{"formula": "Si–Br bond-breaking reaction in water between HF and the Si(SiH3)3–Br cluster model of halogen-etched Si", "case": "no further explicit waters, etchant at 1 mol/L, direct path with no adduct", "xc": "r2SCAN-D4/SMD//B3LYP-D4", "remark": "this method missed its lab check", "free energy of the pre-reaction complex with respect to the isolated reactants at 25 °C [kJ mol⁻¹]": 22.0, "ΔG(separated reactants → TS, 25 °C) for concerted Si–F formation, Si–Br cleavage and H transfer [kJ mol⁻¹]": 144.2, "product-complex free energy at 25 °C, referenced to the free reactants [kJ mol⁻¹]": 12.9}
{"formula": "gaseous Mg(SiH3)2⁺", "case": "doublet, cation of: bis(silyl)magnesium", "xc": "ωB97X-D3(BJ)", "zero point energy (ZPE) [eV]": 1.293}
{"formula": "amorphous In-Ga-Zn oxide (In:Ga:Zn = 1:3:6)", "case": "Ga atom (neighbours O at 1.83, 1.83 and 1.90 Å; nearest metal Zn at 2.79 Å; 1.55 Å from the defect) with the most spin in its sphere at an O vacancy (charge +1; the missing O was bonded to 1 Ga and 3 Zn; nearest metals Ga at 1.6 Å, Zn at 2.0 Å, Zn at 2.0 Å, Zn at 2.6 Å and Zn at 3.5 Å)", "xc": "LAK on r2SCAN geometries", "remark": "a learned potential made the glass; this form is never the stable one in HSE06", "integrated s spin density within the atom's PAW sphere [electrons]": 0.089, "spin-up minus spin-down p occupancy of the atom's PAW sphere [electrons]": 0.113, "d contribution to the atomic spin moment inside the PAW sphere [electrons]": 0.007}
{"formula": "Cu2O(100) model of the Cu native oxide, with 5.6 bridging OH sites per nm²", "case": "H2O adsorbed on a full inhibitor layer of butanethiol (bound by BuSH + OH* → C4H9S* + H2O; 5.6 per nm²), 1.43 nm² cell", "xc": "r2SCAN+rVV10", "remark": "this method missed its lab check on layers' densities and losses", "ΔE_ads for the molecularly adsorbed state (negative = stable) [eV]": -0.15}
{"formula": "SiF4(a) → SiF3(a) + F(a) on the Mo(111) facet", "xc": "RPBE//rev-vdW-DF2", "remark": "DFT didn't follow the whole path", "apparent activation barrier, referenced to the gas-phase reactant [eV]": 0.32}
{"formula": "a shorted capacitor of polar (Pca21) Hf0.5Zr0.5O2 (001) between W(110) electrodes", "case": "10 cation planes thick, ordered alloy, bcc W strained to fit the film, abrupt single-domain model, polarization counted from cubic fluorite, planes counted from the interface that the polarization points away from", "xc": "r2SCAN+rVV10", "remark": "not checked against measurements", "mean cation Bader charge q_Bader in cation plane 7 [e]": 2.67, "mean cation Bader charge q_Bader in cation plane 8 [e]": 2.67, "mean cation Bader charge q_Bader in cation plane 9 [e]": 2.66, "mean cation Bader charge q_Bader in cation plane 10 [e]": 2.29}
{"formula": "Al3Y", "sg": "P6_3/mmc, no. 194", "case": "0.2 at.% excess Al", "xc": "PBEsol + transition-state theory with r2SCAN vibrations", "remark": "the same calculation in r2SCAN missed its lab check on diffusion in compounds; a lower path may exist", "Arrhenius activation energy of the c-axis mass-transport diffusion coefficient of Y (not the tracer coefficient) at 300 °C [eV]": 3.47, "log10 of the mass-transport (non-tracer) diffusion coefficient of Y along the c axis in cm²/s at 100 °C": -49.0, "log10 of the mass-transport (non-tracer) diffusion coefficient of Y along the c axis in cm²/s at 300 °C": -32.6, "log10 of the mass-transport (non-tracer) diffusion coefficient of Y along the c axis in cm²/s at 400 °C": -28.1}
{"formula": "β-Ga2O3", "sg": "C2/m, no. 12", "case": "complex formed by a N dopant on an O site and a N dopant on an O site, in its lowest form at each charge", "xc": "DD-r2SCAN", "remark": "the pair may not be bound; not checked against measurements", "V_rel (q = -2, E_F = VBM) [Å³]": 7.9, "relaxation volume for q = -2, E_F at the CBM [Å³]": -6.5, "slope of defect formation energy vs. (001) biaxial tensile strain, charge state -2, Fermi level at VBM [meV/%]": -162, "strain derivative of the defect formation energy under uniaxial tension along [100], charge state -2, Fermi level at the VBM [meV/%]": -58}
{"formula": "rutile SnO2", "case": "N dopant on an O site, neutral, 1 unpaired electron", "xc": "HSE06 hybrid DFT", "minimum principal value of the onsite force-constant tensor Φ_ii of the nitrogen atom [eV/Å²]": 6.0, "N self-force constant in the principal direction of intermediate stiffness [eV/Å²]": 16.6, "largest eigenvalue of the on-site force-constant matrix of N [eV/Å²]": 26.4}
{"formula": "tetragonal (P42/nmc) Hf0.5Zr0.5O2 doped with 6.25 at.% Si (cation basis)", "case": "clamped to the polar phase's (111) plane at +1% biaxial strain, in its own lowest orientation, one quasi-random Hf15Zr15Si2O64 cell", "xc": "r2SCAN+rVV10", "remark": "this method missed its lab check; the monoclinic phase is strongly distorted; the tetragonal cell is distorted, and is tetragonal only on average", "energy difference ΔE w.r.t. the monoclinic (m) film [meV per formula unit]": -67.2}
{"formula": "C at the coincidence heterointerface of Ir(111) on Si-terminated 3C-SiC(111)", "case": "one solute atom per 0.77 nm², matched at 4:3 surface cells, rotated by 30°, SiC strained by 1.9% and 1.9%", "xc": "r2SCAN meta-GGA", "remark": "this method missed its lab check; an idealized interface, with no sites tried inside the SiC; the conductor would break within itself first", "Δ(2γ_int) per solute atom in the Rice-Wang model, solute on the Ir fracture surface (negative = embrittling) [eV]": -1.50, "areal change in interface separation energy caused by the solute, solute left on the Ir surface [J m-2]": -0.31}
{"formula": "low-density a-InGaZnO4 model with ρ = 4.75 g·cm⁻³", "case": "O atom (bonded to 2 In and 2 Zn at 2.06 to 2.16 Å), defect-free, quenched sample 8", "xc": "r2SCAN with semicore states", "remark": "such values missed their lab check; a learned potential made the glass; the sign means little, as η is near 1", "C_Q (e²qQ/h) of ¹⁷O [MHz]": -3.00}
{"formula": "Ta(N(CH3)2)(NH2) adsorbed on N-terminated ε-TaN(10-11)", "xc": "rev-vdW-DF2", "remark": "this method missed its lab check", "formation energy w.r.t. Ta(s) + CH4(g) + NH3(g) + H2(g) [eV]": -0.67}
{"formula": "thermal ALD of Rh on Rh(111) from Rh(C2H4)2Cp, then (CH3)2NNH2", "case": "doses: 10 Pa for 2 s then 100 Pa for 10 s, with 5 s purges", "xc": "a mean-field microkinetic model on rev-vdW-DF2 (worse than guessing on published processes)", "remark": "this model missed its lab check; the model has no sink for the precursor's carbon, so any that stays limits growth; no growth of Rh, with solid C favoured; that may be false, as this functional puts deposition too far uphill; not yet steady", "net GPC (Rh, 100 °C) [atoms/nm²]": 0.00}
{"formula": "gas-phase ion-pair formation e⁻ + InCl(OEt) → In(OEt)⁺ + Cl⁻ + e⁻", "xc": "PBE0-D3(BJ)//ωB97X-D3(BJ)", "remark": "not checked against measurements", "0 K thermochemical limit for the reaction [eV]": 6.66}
{"formula": "clean (001) surface of silicon with 2×1 periodicity", "case": "reaction As (second layer) + Si (top layer) → As (top layer) + Si (second layer) (direct exchange between the top two layers; the two bonded atoms swap places directly, with no adatom or vacancy to help), 2.36 nm² cell", "xc": "r2SCAN+rVV10", "remark": "not checked against measurements; a bare dimer is flat rather than buckled in some state", "E_a [eV]": 1.07, "reverse reaction barrier [eV]": 2.07}
{"formula": "HfSiO4", "sg": "I41/amd", "case": "vacancy of Si, net spin 3 μB at charge +1 and 2 μB at charge 0", "xc": "r2SCAN meta-GGA", "remark": "the same atoms are lower as another defect; the spin is unsure", "configuration-coordinate difference ΔQ between the q = +1 and q = 0 equilibrium geometries [amu^½ Å]": 2.74, "largest atom displacement on changing charge state, +1/0 [Å]": 0.28}
{"formula": "compacted amorphous SiO2", "case": "one Ne atom", "xc": "rev-vdW-DF2 on r2SCAN+rVV10 geometries", "remark": "not checked against measurements; the glass is a bond-switching model", "ΔE_sol (free gas → lowest-energy site, negative if exothermic, median over 5 cells) [eV]": -0.07}
{"formula": "amorphous In-Ga-Zn oxide (In:Ga:Zn = 3:1:2)", "case": "O atom (bonded to 4 In; 3.47 Å from the defect) at an O vacancy holding two H (charge +2; as one H on metal and a hydroxyl; the missing O was bonded to 1 In, 1 Ga and 2 Zn; nearest metals Zn at 1.7 Å, Ga at 2.0 Å, Zn at 2.1 Å, In at 3.0 Å and Ga at 3.4 Å)", "xc": "HSE06 on r2SCAN geometries", "remark": "such values missed their lab check; a learned potential made the glass; includes a lasting rearrangement of the glass", "C_Q (e²qQ/h) of ¹⁷O [MHz]": 2.54}
{"formula": "protonolysis reaction MoO2Cl2(g) + N2H4(g) → MoO2(NH2NH)Cl(g) + HCl(g)", "xc": "PBE0-D3(BJ)//ωB97X-D3(BJ)", "remark": "the same calculation in ωB97M-V missed its lab check on activation energies; the saddle lies below the separated products", "singlet TS enthalpy relative to isolated reactants (T = 298 K) [kJ mol⁻¹]": 6.6}
{"formula": "CoAl", "sg": "Pm-3m, no. 221", "case": "freestanding (111) thin film (t = 1.87 nm), 23 atomic layers, both faces Al-terminated, 300 K, current along [10-1]", "xc": "r2SCAN on rescaled PBEsol geometries", "remark": "not checked against measurements", "ballistic conductance normalised to width [G₀/nm]": 10.5, "specific ballistic conductance G_b/A [×10¹⁵ S/m²]": 0.432, "ballistic G/A as a fraction of the bulk value": 1.14, "σ/σ_bulk (same constant τ)": 0.814}
{"formula": "reaction cyclo[CCCHCHCHCH]* → CCHCHCHCHC* on Si-terminated TiSi(210) (axes b < c < a)", "xc": "harmonic transition-state theory on r2SCAN+rVV10//rev-vdW-DF2", "remark": "the same calculation in rev-vdW-DF2 missed its lab check on barriers", "log10 of the forward rate coefficient in s⁻¹ at 200 °C": 1.2, "log10 of the forward rate coefficient in s⁻¹ at 300 °C": 3.3, "log10 of the forward rate coefficient in s⁻¹ at 400 °C": 4.8, "log10 of the reverse rate constant in s⁻¹ at 300 °C": 2.8}
{"formula": "gas-phase dissociation LaMe⁻ → La⁻ + CH3", "xc": "ωB97M-V//ωB97X-D3(BJ)", "remark": "not checked against measurements; an atom's spin-orbit lowering may be too small", "dissociation energy at 0 K [eV]": 2.99}
{"formula": "Zr(NMe2)4 adsorbed on amorphous HfO2 with 6.7 OH per nm²", "case": "coverage 0.84 per nm², reacted: ZrC8H25N4 (with H from the surface, on Hf and O)", "xc": "r2SCAN+rVV10", "remark": "not checked against measurements; one small patch, and a learned potential made the glass; other products may be lower", "reactive adsorption energy from the gas (negative if exothermic) [eV]": -2.98}